1. interstitial O in amorphous In-Ga-Zn oxide (In:Ga:Zn = 3:1:1), at a site where it rests at charge 0 as a peroxide ion, with O bonded to In at 2.23 Å, In at 2.26 Å, and O bonded to In at 2.08 Å, Ga at 2.14 Å: r2SCAN (remark: a learned potential made the glass; not checked against measurements, and a related check on crystals missed; a single hole may be bound too weakly; one site in one model; includes a lasting rearrangement of the glass) (0/−1) CTL below the CBM 0.02 eV, (−1/−2) CTL below the CBM 0.68 eV, (0/−1) CTL above the VBM 1.29 eV, (−1/−2) CTL above the VBM 0.63 eV
2. interstitial O2 in amorphous In-Ga-O (In:Ga = 1:5), mean of void-adjacent sites: HSE06 (relaxed in HSE06) (remark: a learned potential made the glass; not checked against measurements, and a related check on crystals missed) (0/−2) CTL below the CBM 0.92 eV, (0/−1) CTL below the CBM 1.10 eV, (−1/−2) CTL below the CBM 0.74 eV
3. F-for-O substitution in amorphous Ga-Zn oxide with 5 Ga to every 1 Zn, 4-fold O site, pre-defect distances 1.90/1.92 Å to Ga and 2.01/2.12 Å to Zn: r2SCAN (remark: a learned potential made the glass; not checked against measurements; one site in one model; one of its charges may have a lower form; includes a lasting rearrangement of the glass) (+1/−1) CTL below the CBM -0.60 eV